First-principles data

| compound | space group | system | method | remark | result |
|---|---|---|---|---|---|
| Al3Zr | #139 | substitutional Cl (Cl_Zr) in the off-centre configuration, tetragonal D0₂₃ phase, Pearson symbol tI16 | LAK + defect scattering theory | not checked against measurements | orientationally averaged specific residual resistivity (dilute limit) 54.8 μΩ cm per at.% |
| dissociation of SiO* into O* and Si* on Si-terminated C54 TiSi2(111) | - | - | r2SCAN+rVV10//rev-vdW-DF2 | the same calculation in rev-vdW-DF2 missed its lab check | activation energy from the adsorbed reactant 0.41 eV; apparent activation barrier, referenced to the gas-phase reactant -2.14 eV |
| Al-doped rutile TiO2 with 2 Al replacing Ti and 1 O vacancy per 8 formula units | - | lowest-energy arrangement considered, +1% biaxial epitaxial strain, (100) film, SG P1, axes as in ideal rutile | LDA | not checked against measurements; undoped rutile TiO2 comes out much too soft; includes local shifts around the defects | average polar shift of Ti in the a direction 0.034 Å; mean Ti polar displacement along the b axis 0.037 Å; average polar displacement of Ti along c 0.046 Å; ionic polarization P_ion (nominal charges) 12.4 μC/cm2 |
| P substituting for Ni at the coincidence interface of NiAl(110) with Ru(0001) | - | one solute atom per 0.93 nm², matched at 8:15 surface cells, rotated by 30°, Ru strained by -0.2% and -2.2% | RPBE | the same calculation in r2SCAN missed its lab check; an idealized interface, with no sites tried inside the Ru; the conductor would break within itself first | change in ideal work of separation per segregant atom, Rice-Wang thermodynamic model, segregant on the NiAl fracture surface (negative if embrittling) 0.30 eV |
| methylated a-SiO2 (SiOCH model) with 2.8 Si-CH3 and 1.4 OH per nm² | - | reaction C4H12NSi* + NH3 → C4H14N2Si + H* at a full inhibitor layer of bis(dimethylamino)dimethylsilane (bound by SiMe2(NMe2)2 + H* → SiC4H12N* + C2H7N; 0.7 per nm²), cell footprint 1.45 nm², gas pressure set to 10 Pa | transition-state theory on r2SCAN+rVV10 | this method missed its lab check on layers' densities and losses; one patch of a glass that a learned potential made; the slab may have a lower form | Arrhenius activation energy of the surface reaction starting from the adsorbed state at 250 °C 1.49 eV; log10(ν / s⁻¹) of the reaction out of the adsorbed state at 250 °C 9.6; log10 of the rate constant from the adsorbed state in s⁻¹ at 250 °C -4.8; log10(k_rev/s⁻¹) at 250 °C 2.8; Arrhenius activation energy for product desorption into the gas phase at 250 °C 0.82 eV; lg(A/s⁻¹), desorption of the gaseous product, T = 250 °C 18.6 |
| F-43m phase of InAs with P-for-As substitution at 6.25% of the As positions (doping level 1.1×10²¹ cm⁻³) | - | periodically repeated neutral impurity, at the pure host's r2SCAN+rVV10 lattice constants, SOC not included | LAK on r2SCAN geometries | not checked against measurements | conduction electron group velocity as a fraction of the undoped band's at the filling level for one electron per dopant atom, corrected for folding by the dopant superlattice 0.99; unfolded conduction-band spectral weight at the Fermi level expected for one electron per dopant 100 %; relative P weight in conduction-band states at the one-electron-per-dopant filling level 3.3 %; fraction of the conduction band on the replaced host atom prior to doping, at the filling level for one electron per dopant 2.9 % |
| Ti(0001) whose terrace holds 5.1 Cl atoms per nm² | - | etch step *TiCl + *Cl → TiCl2(g) (the Ti is an adatom, and takes Cl from the terrace), 1.19 nm² surface cell | r2SCAN+rVV10 | r2SCAN+rVV10's magnetism here may be an artefact; the open-shell product is less sure | ZPE correction to ΔEr to the separated products -0.04 eV |
| ScGe | Cmcm | - | RPBE + Boltzmann transport | the same calculation in r2SCAN missed its lab check | a-axis phonon-limited resistivity at 673 K 155 micro-ohm cm; electrical resistivity due to phonon scattering at 673 K, current along b 85.1 micro-ohm cm; phonon-limited electrical resistivity along c at 673 K 28.3 micro-ohm cm; direction-averaged phonon-limited resistivity at 673 K 56.0 micro-ohm cm |
| YNi2B2C | #139 | structure optimized with r2SCAN | r2SCAN + Boltzmann transport with a constant mean free path | this method missed its lab check | apparent carrier density 1/(e·abs(⟨RH⟩)) at 295 K 2.51 ×10²² cm⁻³; μ_Hall/ℓ (T = 295 K, MFP ℓ in nm) 2.52 cm2/V·s |
| TiN | #225 | (5 -1 1)-oriented surface, unreconstructed vicinal with (100) terraces, next-to-lowest-energy edge termination in PBEsol with chemical potentials halfway between their limits, least coordinated site 3-coordinate Ti, 0.5 N missing per repeat compared with bulk and terraces | PBEsol | not checked against measurements | surface energy (chemical potentials midway between the pure elements' limits) 2.42 J m-2 |
| the transition state of the gas-phase protolysis TaCl5 + HCOOH → Ta(HCOO)Cl4 + HCl | - | singlet path | ωB97X-D3(BJ) | - | r_Ta–Cl (breaking bond) 2.83 Å; MBO(Ta–Cl) for the breaking bond 0.32; r_H–O (breaking bond) 4.08 Å; MBO(H–O) for the breaking bond 0.00; incipient Ta–O bond distance 1.91 Å; Ta–O Mayer bond order (forming bond) 1.04 |
| neutral He atom interacting with a neutral Hg atom in vacuum | - | most stable electronic state found, E = 0 for the dissociated atoms | scalar-relativistic PBE0 | not checked against measurements | interaction energy ΔE_int at 0.8 Å 59.85 eV; interaction energy ΔE_int at 0.9 Å 38.74 eV; interaction energy ΔE_int at 1 Å 25.60 eV; interaction energy ΔE_int at 1.1 Å 17.22 eV; interaction energy ΔE_int at 1.2 Å 11.80 eV; interaction energy ΔE_int at 1.3 Å 8.242 eV |
| Sc-substituted AlN in the zinc blende structure, with a Sc cation site fraction of 33.3% | - | fully relaxed, single Al32Sc16N48 SQS | PBEsol | not checked against measurements | energy relative to the wurtzite phase 112.0 meV per formula unit |
| Ti impurity at the (21-31) twin boundary of hcp Ru | - | lowest-energy site, one solute atom per 0.93 nm² | r2SCAN | - | smallest Ti-Ru spacing around the Ti solute 2.49 Å; net atomic charge of the Ti solute (Bader) 1.46 e; V_Vor(Ti solute) 16.2 Å^3 |
| OH-terminated amorphous TiO2 (4.1 OH nm⁻²) | - | reaction [C2H5O]* + HfCl4 → Cl* + [C2H5O]HfCl3 at a full inhibitor layer of ethanol (bound by EtOH + OH* → C2H5O* + H2O; 4.1 per nm²), cell footprint 1.46 nm², gas pressure set to 10 Pa | transition-state theory on ωB97M-V//r2SCAN+rVV10 | not checked against measurements; a higher saddle may lie on the way; no saddle was found; one patch of a glass that a learned potential made; the adsorbed product is only the whole precursor, with a bridging ligand; the products lie above the transition state; with estimated vibrations | log10 of the net rate per site in s⁻¹ at 150 °C, for this reaction in the absence of competing ones -2.0; log10 of the net rate per site in s⁻¹ at 250 °C, for this reaction in the absence of competing ones 2.3; log10 of the net rate per site in s⁻¹ at 350 °C, for this reaction in the absence of competing ones 4.0 |
| clean RuAl(110) | - | surface Ru atom (bonded to H, 6 Al and 4 Ru, and to S of the adsorbate; 0.1 Å above the adsorbate-free surface's top heavy atom; one of 2 alike) beside reacted H2S (split into S (on Al and Ru) and 2 × H (on Ru)), coverage 1.00 × 10¹⁴ cm⁻² | r2SCAN on r2SCAN+rVV10 geometries | other products may be lower | ground-state QTAIM charge of Ru -1.21 e; final-state Bader charge of Ru, including the core-hole charge -1.18 e |
| monoclinic HfO2 | - | Mn_Hf, charge +1, spin 2, about C1 symmetry, nucleus: O with 1 Mn at 2.07 Å and 3 Hf at 2.20 to 2.54 Å, 2.07 Å from the atom with the most spin | PBEsol on HSE06 geometries | the ground state is unsure | isotropic ¹⁷O hyperfine constant A_iso -2.28 MHz; oxygen-17 anisotropic hyperfine constant b, defined by A∥ = a + 2b -4.22 MHz; CQ(¹⁷O) -2.45 MHz; net unpaired spin inside the atomic Voronoi polyhedron 0.114 electrons |
| D022 HfGa3 | I4/mmm | - | LAK | not checked against measurements | ρ₀λ product along a (constant mean free path approximation) 14.5 ×10⁻¹⁶ Ω m²; ρ₀λ product along c (constant mean free path approximation) 16.4 ×10⁻¹⁶ Ω m²; direction-averaged ρ₀λ product (constant mean free path approximation) 15.1 ×10⁻¹⁶ Ω m² |
| an adlayer of NO on Si-terminated ZrSi2(021) (axes c < a < b) | - | 0.92 nm² cell | optB88-vdW//rev-vdW-DF2 | not checked against measurements; the surface itself rearranges | mean energy of adsorption per adsorbed species at 1.1 nm⁻² (more negative = stronger binding, zero = unbound) -2.97 eV; mean energy of adsorption per adsorbed species at 8.7 nm⁻² (more negative = stronger binding, zero = unbound) -2.58 eV; mean energy of adsorption per adsorbed species at 9.8 nm⁻² (more negative = stronger binding, zero = unbound) -2.48 eV |
| neutral Ar atom interacting with a neutral In atom in vacuum | - | pair potential normalized to the Coulomb repulsion of the bare nuclei, lowest electronic state obtained | scalar-relativistic r2SCAN | not checked against measurements | screening function φ(0.25 Å) 0.182; screening function φ(0.3 Å) 0.146; screening function φ(0.35 Å) 0.116; screening function φ(0.4 Å) 0.0926; screening function φ(0.45 Å) 0.0756; screening function φ(0.5 Å) 0.0626 |
| wurtzite Al0.75Sc0.25N with O on 6.25% of the anion sites and compensating vacancies on 2.08% of the cation sites | - | (0001) film at 0% biaxial strain, one quasi-random Al35Sc12N45O3 cell, single domain | LDA | not checked against measurements | piezoelectric modulus e33 2.26 C m⁻²; piezoelectric modulus e31 -0.72 C m⁻²; piezoelectric modulus e15 -0.29 C m⁻²; piezoelectric stress constant e31,f of a clamped thin film -1.94 C m⁻² |
| O2CH⁻ formation via Mo atom loss upon electron attachment to gas-phase Mo(O2CH) | - | - | B2GP-PLYP-D3(BJ)//ωB97X-D3(BJ) | not checked against measurements | thermochemical onset at 0 K 0.32 eV |
| aqueous-phase reaction between H2O and SiH(SiH3)3 forming SiH(OH)(SiH3)2 and SiH4 | - | in pure water, 1 M undissociated molecules, continuum solvation only | LC-ωPBE-D3(BJ)/SMD//B3LYP-D4 | checked against only a few measurements | ΔG of reaction (25 °C) -45.9 kJ mol⁻¹ |
| reaction Zn(Me-amd)* → Zn* + Me-amd* on Rh(111) | - | Me-amd: N,N'-dimethylacetamidinate | rev-vdW-DF2 | this method missed its lab check | activation energy from the adsorbed reactant 0.01 eV |